{"formula": "Cr2 O7 Ti2", "sg": "C2/m", "xc": "r2SCAN+U", "C44 [GPa]": 36.9, "C55 [GPa]": 76.6, "C66 [GPa]": 65.6, "C15 [GPa]": -22.0, "C25 [GPa]": 30.9, "C35 [GPa]": -0.1}
{"formula": "C12H9ClN2O", "sg": "P-1", "xc": "r2SCAN+rVV10", "electron band mass [m₀]": 4.00}
{"formula": "Cu1 K1 Lu2 S4", "sg": "Cmcm", "xc": "r²SCAN", "mean Bader effective charge QB of K [e]": 0.82, "mean Bader effective charge QB of Lu [e]": 1.99, "mean Bader effective charge QB of Cu [e]": 0.44, "mean Bader effective charge QB of S [e]": -1.31}
{"formula": "Au2 Cs5 Po1", "sg": "I4/mcm", "xc": "r²SCAN", "calculated E_gap [eV]": 0.0}
{"formula": "Br6 Rb5 Sr1", "sg": "C2/m", "xc": "r2SCAN+rVV10", "formation energy from the elements [eV atom⁻¹]": -1.9}
{"formula": "cobalt trifluoride (CoF3)", "sg": "C2/c", "xc": "r2SCAN+U", "C46 [GPa]": -36.5}
{"formula": "Ba3 In2 P4", "sg": "C2/c", "xc": "r2SCAN+rVV10 shifted to the HSE06 gap", "calculated blueshift of the absorption onset from the bandgap [eV]": 0.27, "energy at which direct absorption first reaches 10 per micrometre [eV]": 2.36, "coefficient of direct absorption for 589 nm light [per μm]": 1.2, "photovoltaic efficiency limit of a 0.5 μm film from direct optical transitions [%]": 21.0}
{"formula": "N8 Sc3 Zr5", "sg": "R-3m", "xc": "r²SCAN", "real relative permittivity (n² − k²) at 633 nm": -7.3, "absorptive part ε2 of the complex permittivity for 633 nm light": 1.2}